Simulation summary

| compound | space group | functional | ⟨d$_{NN}$⟩ (Mn site, 5-fold coordination) [Å] |
|---|---|---|---|
| monoclinic MnZnP$_2$O$_7$ | C2 | DFT (PBEsol) | 2.159 |